With ωB97X-D3(BJ), we obtain for gaseous Ti(CH3NCH2)(N(CH3)2)2Cp a permanent electric dipole moment (μ) of 4.36 D.
With r2SCAN, we obtain for O vacancy with added Cl near the amorphous Al₂O₃/amorphous InGaZnO₄ interface (z = 1.2 Å into amorphous Al₂O₃, with z = 0 at interface 1) (remark: one site in one model; includes a wider rearrangement of the stack; a lower structure may be missing; not checked against measurements) an energy released on binding a free Cl atom, with the Fermi level at the valence-band maximum of amorphous InGaZnO₄ of 0.83 eV, a Cl binding energy with EF at midgap of a-InGaZnO₄ (free-atom reference, positive = bound) of 1.59 eV and a chlorine binding energy (positive when bound, relative to the free atom) for EF at the bottom of the conduction band of amorphous InGaZnO₄ of 2.35 eV.
With r2SCAN+rVV10, we obtain for trimethylgallium adsorbed on amorphous HfO₂ with 6.7 OH/nm² (slab cell with a surface area of 1.19 nm²) (remark: one patch of a glass that a learned potential made) a shortest Ga–O distance between the molecule and the surface (Ga in the molecule, O in the surface) of 2.06 Å and a net Bader charge on the adsorbed molecule of -0.07 e.
Calculations on 4H-SiC (space group P6₃mc) with 1.56% of the C atoms replaced by Sb (7.6×10²⁰ cm⁻³) (r2SCAN cell dimensions of the dopant-free crystal, periodic neutral dopants, h site 4-fold coordinated by Si, local point group 3m, spin-orbit effects excluded) with r2SCAN (remark: not checked against measurements; another form is close in energy, and other methods may prefer it) yield a shift with doping of the lowest-lying state of the split conduction band minimum (CBM) of -0.359 eV, an unfolding weight of the lowest-energy CBM sublevel of 24 %, a conduction band edge shift ΔEc on doping (second-lowest split level) of 0.007 eV and an unfolding weight of the second CBM sublevel in order of increasing energy of 66 %.
With HSE06 on r2SCAN geometries, we obtain for a Ga atom (with a share of the trapped electrons; neighbours O at 1.90, 1.93, 2.05 and 2.19 Å; nearest metal Ga at 2.36 Å; 1.92 Å from the defect) at an O vacancy holding one H (charge -1; as H on metal; the missing O was bonded to 3 Ga; nearest metals Ga at 1.7 Å, Ga at 1.9 Å, Ga at 2.2 Å, Ga at 2.7 Å and Ga at 3.2 Å) in Ga₂O₃ in the amorphous state (remark: such values missed their lab check; a learned potential made the glass; metals trap two of the electrons, and in HSE06 such forms are almost never as stable as charge +1) a C_Q (e²qQ/h) of ⁷¹Ga of -31.0 MHz and an EFG asymmetry parameter η of 0.61.
Calculations on the reaction [C5H13O2Si]* + Ru(tmm)(CO)3 → [C5H13O2Si]Ru(tmm)(CO)2* + CO (Ru(tmm)(CO)3 = tricarbonyl(trimethylenemethane)ruthenium) at a full inhibitor layer of trimethoxy(propyl)silane (bound by Si(nPr)(OMe)3 + H* → SiC5H13O2* + CH4O; 2.0 per nm²) on amorphous TiO₂ with 4.1 OH/nm² (slab cell with a surface area of 1.46 nm²) with optB88-vdW//r2SCAN+rVV10 (remark: not checked against measurements; one patch of a glass that a learned potential made) yield an energy of the adsorbed products relative to the separated reactants of 0.44 eV and a ΔEr for non-interacting reactants going to non-interacting products of 0.71 eV.
Calculations on the gas-phase dissociation CF3CH2CHF2⁻ (rearranged) → CF3CH2CHF + F⁻ (parent molecule: 1,1,1,3,3-pentafluoropropane) with ωB97M-V//ωB97X-D3(BJ) (remark: not checked against measurements; the ion is at best metastable) yield a ΔE of dissociation at 0 K of 1.35 eV.
Calculations on an O atom (bonded to 3 In; to 3 In and 1 Zn without the defect; 3.10 Å from the defect) at an O vacancy holding one H (charge -1; as H on metal; the missing O was bonded to 1 In and 2 Zn; nearest metals Zn at 1.2 Å, In at 1.9 Å, Zn at 2.1 Å, Ga at 3.1 Å and Zn at 3.7 Å) in a-InGaZnO₄ (low density, 5.53 g/cc) with HSE06 on r2SCAN geometries (remark: such values missed their lab check; a learned potential made the glass; metals trap two of the electrons, and in HSE06 such forms are almost never as stable as charge +1; includes a lasting rearrangement of the glass; the sign means little, as η is near 1) yield a NQCC C_Q for ¹⁷O of 4.69 MHz.